Simulation summary

According to r²SCAN, tetragonal NiRhCu6 (P4/mmm, tetragonal) has an unscreened plasma energy of the conduction electrons of 5.14 eV, a Q_LSP (−ε′/ε″) at 633 nm of 0.36, a solar energy absorption of an opaque layer of 33 %, a visible light transmittance of a 10 nm film of 24 %, a width of the hyperbolic frequency range of 0.00 eV and a ⟨ε2^inter⟩ (800–2500 nm) of 38. At the r²SCAN level, monoclinic SrLaPd2 (P21/m, monoclinic) shows an unscreened plasma energy of the conduction electrons of 3.46 eV, a smallest eigenvalue of the unscreened plasma frequency tensor of 3.18 eV, a lowest bulk plasmon energy of 9.92 eV, a solar energy absorption of an opaque layer of 49 %, a visible light transmittance of a 10 nm film of 34 % and a width of the hyperbolic frequency range of 0.00 eV. According to r²SCAN, monoclinic YPd4Pt (C2/m, monoclinic) has an unscreened plasma energy of the conduction electrons of 4.40 eV, a smallest eigenvalue of the unscreened plasma frequency tensor of 3.79 eV, a lowest bulk plasmon energy of 9.69 eV, a Q_LSP (−ε′/ε″) at 633 nm of 0.17, a solar energy absorption of an opaque layer of 39 % and a visible light transmittance of a 10 nm film of 22 %. At the r²SCAN level, hexagonal Sc2CrRu3 (P63/mmc, hexagonal) shows an unscreened plasma energy of the conduction electrons of 3.06 eV, a smallest eigenvalue of the unscreened plasma frequency tensor of 2.69 eV, a lowest bulk plasmon energy of 10.04 eV, a Q_LSP (−ε′/ε″) at 633 nm of 0.25, a solar energy absorption of an opaque layer of 34 % and a visible light transmittance of a 10 nm film of 16 %. At the r²SCAN level, cubic ZrNiZnIn (F-43m, cubic) shows an unscreened plasma energy of the conduction electrons of 4.85 eV, a lowest bulk plasmon energy of 13.98 eV, an onset of interband transitions of 0.60 eV, a solar energy absorption of an opaque layer of 48 %, a visible light transmittance of a 10 nm film of 28 % and a ⟨ε2^inter⟩ (800–2500 nm) of 14. At the r²SCAN level, CoNiCuSi (F-43m) shows an unscreened plasma energy of the conduction electrons of 5.02 eV, a lowest bulk plasmon energy of 18.65 eV, a Q_LSP (−ε′/ε″) at 633 nm of 0.49, a solar energy absorption of an opaque layer of 40 %, a visible light transmittance of a 10 nm film of 32 % and a ⟨ε2^inter⟩ (800–2500 nm) of 28. According to r²SCAN, rhombohedral Gd2CCl (R-3m, rhombohedral) has an unscreened plasma energy of the conduction electrons of 3.05 eV, a smallest eigenvalue of the unscreened plasma frequency tensor of 1.99 eV, a lowest bulk plasmon energy of 12.70 eV, a solar energy absorption of an opaque layer of 65 %, a visible light transmittance of a 10 nm film of 65 % and a width of the hyperbolic frequency range of 0.40 eV. At the r²SCAN level, EuGaAl3 (I4mm) shows an unscreened plasma energy of the conduction electrons of 3.66 eV, a smallest eigenvalue of the unscreened plasma frequency tensor of 2.86 eV, a lowest bulk plasmon energy of 13.61 eV, a solar energy absorption of an opaque layer of 41 %, a visible light transmittance of a 10 nm film of 16 % and a width of the hyperbolic frequency range of 0.00 eV. According to r²SCAN, La4PtIn12 (Im-3m) has an unscreened plasma energy of the conduction electrons of 3.20 eV, a lowest bulk plasmon energy of 11.81 eV, a Q_LSP (−ε′/ε″) at 633 nm of 0.55, a solar energy absorption of an opaque layer of 33 %, a visible light transmittance of a 10 nm film of 21 % and a ⟨ε2^inter⟩ (800–2500 nm) of 52. According to r²SCAN, TaNbRhAu (P4mm) has an unscreened plasma energy of the conduction electrons of 4.14 eV, a smallest eigenvalue of the unscreened plasma frequency tensor of 2.88 eV, a lowest bulk plasmon energy of 14.42 eV, a solar energy absorption of an opaque layer of 42 %, a visible light transmittance of a 10 nm film of 16 % and a width of the hyperbolic frequency range of 0.00 eV. According to r²SCAN, orthorhombic ScMoAl (Imma, orthorhombic) has an unscreened plasma energy of the conduction electrons of 4.15 eV, a smallest eigenvalue of the unscreened plasma frequency tensor of 3.64 eV, a lowest bulk plasmon energy of 17.22 eV, a Q_LSP (−ε′/ε″) at 633 nm of 0.13, a solar energy absorption of an opaque layer of 39 % and a visible light transmittance of a 10 nm film of 23 %. At the r²SCAN level, tetragonal Ag6InGa (P4/mmm, tetragonal) shows an unscreened plasma energy of the conduction electrons of 8.17 eV, a smallest eigenvalue of the unscreened plasma frequency tensor of 8.10 eV, a Q_LSP (−ε′/ε″) at 633 nm of 3.2, a solar energy absorption of an opaque layer of 15 %, a visible light transmittance of a 10 nm film of 41 % and a width of the hyperbolic frequency range of 0.00 eV.